- fcc nickel, Fmmm symmetry prior to relaxation: DFT-PBE D_calc 8.950 g/cc, average nearest-neighbor distance 2.488 Å, unit cell dimension a 3.518 Å, d_min(Ni–any atom) 2.488 Å; vs observed: density 8.902 g/cm³ (cubic close-packed, 298 K), a = 3.52 Å
- C2NbSi (P3m1): DFT (r2SCAN) D_calc 4.901 g/cc, average nearest-neighbor distance 1.957 Å, unit cell dimension a 3.231 Å, c 21.74 Å, average Nb-site bond length (4 nearest neighbors) 2.069 Å
- Co2PtSi3 (P4/mmm): DFT-PBEsol D_calc 9.439 g/cc, average nearest-neighbor distance 2.438 Å, unit cell dimension a 2.752 Å, c 9.229 Å, average Pt-site bond length (14 nearest neighbors) 2.773 Å
- AlAsBiGa (I212121): DFT (r2SCAN) D_calc 5.848 g/cc, average nearest-neighbor distance 2.542 Å, unit cell dimension a 6.017 Å, unit cell dimension b 6.023 Å, c 11.93 Å, average Bi-site bond length (4 nearest neighbors) 2.726 Å
- Ca6As2Cl3Br3 (P4mm): DFT-PBEsol D_calc 3.168 g/cc, average nearest-neighbor distance 2.848 Å, unit cell dimension a 5.782 Å, c 11.54 Å
- Fe3Ir3Pd (R3): DFT-PBEsol D_calc 15.40 g/cc, average nearest-neighbor distance 2.576 Å, unit cell dimension a 6.998 Å, c 6.485 Å, average Ir-site bond length (12 nearest neighbors) 2.648 Å
- CaCs5P3Sr (I-4m2): DFT-PBE D_calc 3.747 g/cc, average nearest-neighbor distance 3.467 Å, unit cell dimension a 5.494 Å, c 25.99 Å, average distance from the Cs site to its first coordination shell 3.825 Å
- fluorite-type MgF2 (Fm-3m): DFT-PBEsol D_calc 3.444 g/cc, average nearest-neighbor distance 2.137 Å, unit cell dimension a 4.934 Å, average Mg-site bond length (8 nearest neighbors) 2.137 Å; vs observed: MgF2 (P42/mnm): density 3.2 g/cm³